Formula  Symmetry  Theory  Result  measured
β-diniobium carbide  P3̄1m  DFT (r2SCAN)  ρ 7.80 g/cm³; energy relative to competing phases 21 meV atom⁻¹; E_coh 7.40 eV/atom; total DOS at the Fermi energy 0.37 per eV per atom  Nb2C (hexagonal): density 7.8 g/cm³ (298 K); Nb2C (hexagonal, P63/mmc): cohesive energy 8.1 eV per atom (atomization energy from thermochemical data at 298 K)
rhombohedral KSr₃VAs₄  R3m  DFT-PBE  ρ 4.01 g/cm³; energy relative to competing phases 104 meV atom⁻¹; E_coh 3.32 eV/atom  -
MgMo6S8  R-3  DFT (r2SCAN)  ρ 5.20 g/cm³; energy relative to competing phases 23 meV atom⁻¹; E_coh 4.83 eV/atom; total DOS at the Fermi energy 0.61 per eV per atom  -
defect chalcopyrite zinc indium telluride  -  DFT (r2SCAN)  ρ 5.56 g/cm³; energy relative to competing phases -23 meV atom⁻¹; E_coh 2.70 eV/atom  density 5.83 g/cm³ (defect chalcopyrite)
rhombohedral LiBiTe₂  R3̄m  r2SCAN+rVV10  ρ 6.66 g/cm³; energy relative to competing phases 4 meV atom⁻¹; E_coh 2.88 eV/atom  -
Ni2Ta6C3S6  C2/m  r2SCAN+rVV10  ρ 9.64 g/cm³; E_coh 6.91 eV/atom; total DOS at the Fermi energy 0.24 per eV per atom  -
orthorhombic ScV₂B₂C  Cmmm  DFT (r2SCAN)  ρ 4.87 g/cm³; energy relative to competing phases 79 meV atom⁻¹; E_coh 6.30 eV/atom; total DOS at the Fermi energy 0.43 per eV per atom  -
trigonal MnC₃Se  P3̄m1  r2SCAN+rVV10  ρ 3.59 g/cm³; energy relative to competing phases 39 meV atom⁻¹; E_coh 6.19 eV/atom; total DOS at the Fermi energy 0.00 per eV per atom  -
Ba2Ca2Bi2O  I4/mmm  r2SCAN+rVV10  ρ 6.04 g/cm³; energy relative to competing phases -37 meV atom⁻¹; E_coh 4.21 eV/atom  -
WO2  P42/mnm  r2SCAN+U  ρ 10.23 g/cm³; total DOS at the Fermi energy 0.051 per eV per atom  WO2 (monoclinic, P21/c): density 10.8 g/cm³ (298 K)
monoclinic Ce₄Ni₁₅Al₅  P2/m  DFT (r2SCAN)  ρ 7.60 g/cm³; energy relative to competing phases 20 meV atom⁻¹; E_coh 4.79 eV/atom; total DOS at the Fermi energy 1.01 per eV per atom  -
Sc2C  R-3m  DFT (r2SCAN)  ρ 3.18 g/cm³; energy relative to competing phases -80 meV atom⁻¹; E_coh 5.80 eV/atom; total DOS at the Fermi energy 0.54 per eV per atom  -